DFT results

compound & space group & case & method & remark & (+2/+1) defect level above the top of the valence band [eV] & (+2/+1) defect level below the bottom of the conduction band [eV] & (+1/0) defect level above the top of the valence band [eV] & (+1/0) defect level below the bottom of the conduction band [eV] \\
\hline
Ge4Se3S & P-1 & Mn_i, ordered phase of the alloy & r2SCAN+rVV10 with HSE06 band edges & a lower state may be missing; less sure for a partly filled d or f shell & 0.67 & 0.79 & 0.93 & 0.53 \\